DFT results

We ran revTPSS on the Li4SSe (11-20) surface (#166) (8.3 Å film) and found that its electron affinity (EA) is 1.74 eV.

We ran DFT-PBEsol on the (001) surface of SiGe (Pmma) (11.1 Å film, hydrogen-capped) and found that its electron affinity (EA) is 3.72 eV.

Measurements on the (110) surface of AlSb (F-43m) find an electron affinity of 3.6 eV (single crystal, (110) face, 300 K). When the AlSb (110) surface (#216) (8.8 Å film) is calculated with PBEsol+D3(BJ), the electron affinity (EA) is 4.18 eV.

When a sheet of Bi2Sb2STeSe4 (Pm) (2 layers) is calculated with PBE+D3(BJ) (remark: doubtful), the electron affinity (EA) is 5.31 eV.

When the GeN2Zn (11-20) surface (#160) (6.4 Å film) is calculated with r²SCANh, the electron affinity (EA) is 4.61 eV.

We ran PBE+D3(BJ) on a 2D sheet of OTl2 (#166) (2 layers) and found that its electron affinity (EA) is 3.66 eV.

When the MgO2Zn (110) surface (#123) (8.4 Å film) is calculated with HSE06@PBE, the electron affinity (EA) is 2.65 eV.

We ran vdW-DF-cx on a 2D sheet of PtS2Se2Sn (#6) (1 layer) (remark: doubtful) and found that its electron affinity (EA) is 5.09 eV.

When the (110) surface of chalcopyrite ZnSnAs2 (I-42d) (4.1 Å film) is calculated with WC, the electron affinity (EA) is 4.25 eV.

When a 2D sheet of SSe5Sn3 is calculated with WC (remark: doubtful), the electron affinity (EA) is 5.03 eV.

When the Na2O4S-V (001) surface (15.4 Å film) is calculated with DFT-PBE, the electron affinity (EA) is 2.06 eV.

We ran rev-vdW-DF2 on a 2D sheet of BrIIn2 (#38) (1 layer) (remark: doubtful) and found that its electron affinity (EA) is 2.88 eV.

We ran DFT (LDA) on the tetragonal CsO4Re (001) surface (#141) (7.3 Å film) and found that its electron affinity (EA) is 3.32 eV.

When the (010) surface of Al3GaP4 (Cm) (9.6 Å film) is calculated with PBE+D3(BJ), the electron affinity (EA) is 3.84 eV.

When the MgO2Sr (001) surface (#62) (11.4 Å film) is calculated with DFT-PBE, the electron affinity (EA) is 2.83 eV.

We ran rev-vdW-DF2 on a 2D sheet of CdCl4Mn (#10) (1 layer) and found that its electron affinity (EA) is 4.68 eV.

When the wurtzite MgTe (11-20) surface (#186) (6.8 Å film) is calculated with DFT-r2SCAN, the electron affinity (EA) is 2.85 eV.

When the Al2As2InP (100) surface (#44) (6.1 Å film) is calculated with DFT-HSE06, the electron affinity (EA) is 4.68 eV.

We ran DFT (LDA) on a 2D sheet of GeSSe (#156) (1 layer) (remark: doubtful) and found that its electron affinity (EA) is 5.95 eV.

We ran DFT-PBEsol on the AlIn2N3 (010) surface (#44) (5.1 Å film) and found that its electron affinity (EA) is 4.51 eV.

We ran PBEsol+U on the beta-AlCuO2 (100) surface (10.4 Å film) and found that its electron affinity (EA) is 4.17 eV.

When the In3PSb2 (010) surface (#44) (13.4 Å film) is calculated with DFT-PBEsol, the electron affinity (EA) is 4.21 eV.

When a sheet of BiInSe3 (C2/m) (1 layer) is calculated with optB88-vdW, the electron affinity (EA) is 5.32 eV.

When the BaHfN2 (11-20) surface (#160) (9.1 Å film) is calculated with optB88-vdW, the electron affinity (EA) is 2.00 eV.